DFT results

1. alpha-GaN, missing nitrogen atom next to magnesium incorporated on the gallium sublattice, q = +2: r2SCAN (remark: such values missed their lab check, which had only other elements) initial-state Ga 2p BE shift vs. the perfect crystal (avg. of 2 atoms, 2.9 Å from defect center) 1.79 eV, initial-state Ga 2p BE shift vs. pristine bulk (one atom, 3.0 Å from defect center) 1.68 eV, initial-state Ga 2p BE shift vs. the perfect crystal (avg. of 2 atoms, 3.3 Å from defect center) 0.46 eV, initial-state Ga 2p BE shift vs. the perfect crystal (avg. of 2 atoms, 3.7 Å from defect center) 0.41 eV, initial-state Ga 2p BE shift vs. the perfect crystal (avg. of 2 atoms, 3.9 Å from defect center) 0.42 eV